First-principles data

r2SCAN gives SmTc2Si2(001) [I4/mmm] (alternative termination) a surface energy per unit area of 1.67 J/m^2.

r²SCAN+U gives cavoite (CaV3O7) (remark: the magnetic order is undecided) a highest magnetic moment on any atom of 0.71 Bohr magnetons, a saturation magnetic polarisation Js of 0.00 T and an energy gain of the FM state over the most stable alternative spin configuration of -1 meV per magnetic atom.

the study of a defect (r²SCAN+rVV10, along one configuration coordinate) gives a Ge atom occupying an As lattice site in ScAs2I9 [P1] an acceptor emission bandwidth at RT of 0.33 eV and a total Huang-Rhys (HR) factor of the defect centre of 20.8.

r²SCAN+U gives MnSiAs2O6 [P2_1/c] a net magnetization of 0.00 μ_B/atom.